Computed values

Q: What does rev-vdW-DF2 give for adsorbed BN on Ir(111)?
A: The shortest B–Ir bond length between adsorbate and surface is 2.06 Å, the shortest N–Ir bond length between adsorbate and surface is 2.12 Å and the length of the B–N bond in the adsorbed state is 1.43 Å.